A platinum interstitial (Ptᵢ) in sapphire (Al₂O₃) (total spin moment of 1 μB in the -1 charge state and 0 μB in the -2 charge state, with a metastable structure in the -2 charge state) was studied in HISS (remark: one charge is never the lowest (negative U); this method missed its lab check), where its (2−/−) level relative to the valence band maximum equals 6.66 eV and its (2−/−) level's depth below the conduction band minimum equals 2.78 eV.

Within DD-r2SCAN, the magnesium-scandium pair (Mg(Hf)–Sc(Hf)) in HfO₂ (Pca2₁, no. 29) (lowest-energy configuration for each charge state) (remark: the pair may not be bound; not checked against measurements) is found to have a lowest of the three principal elastic dipole components, charge -3, Fermi level pinned to the VBM (positive = lattice dilation) of 0.6 eV, a second-largest principal value of the elastic dipole tensor Pij at q = -3 with the Fermi level at the valence band edge (positive sign for expansion) of 8.8 eV and a maximum eigenvalue of the elastic dipole tensor Pij for q = -3 and EF = E_VBM (positive = expansive) of 10.8 eV.

HCOOH on anatase TiO₂(101) fluorinated to 5.2 nm⁻² terminal F plus 5.2 nm⁻² bridging F (molecularly adsorbed at 0.86 per nm²) was studied in RPBE-D3//r2SCAN+rVV10 (remark: not checked against measurements), where its electronic adsorption energy ΔE_ads, exothermic negative equals -0.13 eV.

Within a mean-field microkinetic model on RPBE//rev-vdW-DF2 (worse than guessing on published processes), thermal atomic layer deposition of iridium on Ir(100) from Ir(hfac)(CO)₂ followed by O₃ and then H₂ (doses: 10 Pa for 2 s then 100 Pa for 10 s then 100 Pa for 10 s, with 5 s purges, hfac: hexafluoroacetylacetonate) (remark: this model missed its lab check; the model has no sink for the precursor's carbon, so any that stays limits growth; etching; that may be false, as this functional puts deposition too far uphill; etching may be this functional's error) is found to have a net growth per cycle (GPC) of Ir at 100 °C of -1500 atoms/nm², a net growth per cycle (GPC) of Ir at 200 °C of -1.5e+07 atoms/nm², a net growth per cycle (GPC) of Ir at 300 °C of -1.2e+07 atoms/nm² and a net growth per cycle (GPC) of Ir at 400 °C of -1e+07 atoms/nm².

Within r2SCAN on r2SCAN+rVV10 geometries, the reaction Si-Si + NH3 → Si-NH2 + H-Si of one molecule with one Si-Si bond in silicon-rich hydrogenated amorphous silicon nitride (SiN:H) with 13% H (modelled as Si52N56H16) (at one 2.34 Å bond picked as typical, with the attacked Si bonded to 3 N and 1 Si, and the leaving Si to 2 N and 2 Si at angles of 98°, 118° and 121° to the bond) (remark: the same calculation in r2SCAN+rVV10 missed its lab check on reaction energies; the glass is a bond-switching model; other bonds change too) is found to have an energy of reaction from the separated gas molecule and glass, negative when energetically favored of 1.33 eV.

Within HSE06 on r2SCAN geometries, an O atom (bonded to 2 Ga and 2 Zn; 3.24 Å from the defect) at an O vacancy holding two H (charge +2; as one H on metal and a hydroxyl; the missing O was bonded to 3 In and 1 Zn; nearest metals Zn at 1.9 Å, In at 2.1 Å, In at 2.2 Å, Ga at 3.7 Å and In at 3.8 Å) in In-Ga-Zn oxide (amorphous, 2:1:2 metal atomic ratio) (remark: such values missed their lab check; a learned potential made the glass) is found to have a ¹⁷O QCC (C_Q) of 4.25 MHz.

An O atom (bonded to 2 Ga and 1 Zn at 1.86 to 2.02 Å) in In-Ga-Zn oxide (amorphous, 1:3:6 metal atomic ratio) (sample 7, generated by quenching, no defect introduced) was studied in HSE06 on r2SCAN geometries (remark: such values missed their lab check; a learned potential made the glass), where its ¹⁷O QCC (C_Q) equals 5.99 MHz.

The band of the rock of SiH3 bonded to Si (2 modes per cell) at the reacting site after the step Si2H6(g) → Si2H5* + H* (at two bonded surface atoms (bare Si and bare Ge)) on otherwise H-covered Si(110) (1.3 nm² cell) was studied in r2SCAN+rVV10 (remark: the product may have lower forms), where its intensity-weighted band centre (harmonic) equals 510 cm⁻¹ and its harmonic frequency with H replaced by D equals 385 cm⁻¹.